Computed values

## trigonal CaMg5P4 in No. 164
SG4 results
wavenumber of the lowest-lying optical phonon at the Brillouin zone centre (negative if imaginary): 94.04 cm^-1
mean electronic dielectric constant ε∞: 8.896
directionally averaged long-wavelength refractive index: 2.983
refractive index difference ne − no: 0.123